First-principles data

1. a-SiO$_2$ with an OH site density of 4.1 sites/nm², reaction O-H* + GaMe3 → O-GaMe2* + CH4 (GaMe3 = trimethylgallium), in-plane cell area 1.45 nm²: HSE06-D3(BJ)//r²SCAN+rVV10 (remark: r2SCAN+rVV10 missed its lab check on barriers; one patch of a glass that a learned potential made; the slab has a lower form) activation barrier (from the adsorbed state) 0.36 eV, transition-state energy (relative to the separated reactants) -0.37 eV
2. clean Si(001)-(2×1) apart from the reaction site, reaction GaCl2* → GaCl* + Cl* (decomposition of an adsorbed fragment; the group's Cl moves to a surface Si atom that is three or more bonds from its site, and its Ga atom bonds to a surface Si atom that is two bonds from its site) at the two atoms of one dimer (Si-GaCl2 and Si-Cl), in-plane supercell area 2.36 nm²: RPBE//r²SCAN+rVV10 (remark: r2SCAN+rVV10 missed its lab check on barriers; a lower path may exist; a state with two lone dangling bonds may have a lower, spin-polarized form; the reference surface isn't in its lowest form) activation barrier (from an intermediate) 0.05 eV, reverse barrier 0.56 eV